According to DFT (r2SCAN), CdInGaO4 in Cmcm has a formation energy of -1.73 eV per atom.
According to r²SCAN+rVV10, Sr3WN4 in P-421c has a formation energy of -1.09 eV per atom.
According to hybrid DFT (HSE06), Pt2Sc2O7 in Fd-3m has a formation energy of -2.02 eV per atom.
At the r²SCANh level, ordered Al2CTe0.0625Se0.4375S0.5 in I-4 shows a formation energy of -0.63 eV per atom.
According to r²SCAN+rVV10, orthorhombic ZnSnN2 in Pna21 has a formation energy of -0.15 eV per atom.
At the DFT (r2SCAN) level, Ca3NCl3 in I4132 shows a formation energy of -2.21 eV per atom.
At the r²SCAN+rVV10 level, ThCr2Si2-type SrPd2Sb2 in I4/mmm shows a formation energy of -0.81 eV per atom.
According to HSEsol, AcIn3Al8Sb12 in P1 has a formation energy of -0.26 eV per atom.
According to DFT (r2SCAN), Zr2Pd2Ag in I4/mmm has a formation energy of -0.51 eV per atom.
Measurements on ZnP2 (P43212) find a formation enthalpy of -101.7 kJ/mol (tetragonal, 298 K). At the r²SCAN+rVV10 level, α-ZnP2 in P43212 shows a formation energy of -0.31 eV per atom.
At the r²SCANh level, Cu2TiSe3 in C2/m shows a formation energy of -0.81 eV per atom.
According to DFT (r2SCAN), La3GaSe6 in Cmc21 has a formation energy of -1.94 eV per atom.
At the DFT (r2SCAN) level, ScCoNiSn in F-43m shows a formation energy of -0.47 eV per atom.
According to r²SCAN+U, Y15ScMo16O48 in Cm has a formation energy of -2.96 eV per atom.
At the r²SCAN+rVV10 level, IrSbTe in P213 shows a formation energy of -0.49 eV per atom.
At the hybrid DFT (HSE06) level, TiSnO4 in P-421m (treated as non-magnetic) shows a formation energy of -2.41 eV per atom.
According to r²SCANh, Be15ZnSi16As32 in I-4 has a formation energy of -0.31 eV per atom.
According to r²SCAN+rVV10, MgAl8 in I4/mmm has a formation energy of 0.02 eV per atom.
At the DFT (r2SCAN) level, In32B in Pm-3m (treated as non-magnetic) shows a formation energy of 0.06 eV per atom.
At the r²SCAN+U level, double perovskite Bi2NiMnO6 in P21/c shows a formation energy of -1.50 eV per atom.
At the r²SCANh level, Cu16In8Al7AsSe16S16 in P1 shows a formation energy of -0.72 eV per atom.
At the DFT (r2SCAN) level, Fe3Al2Si4 in Cmcm shows a formation energy of -0.25 eV per atom.
According to DFT (r2SCAN), Sr3Cu2Fe2O5Se2 in I4/mmm has a formation energy of -1.93 eV per atom.
According to DFT (r2SCAN), Hf2Mn3Ir in P63/mmc has a formation energy of -0.47 eV per atom.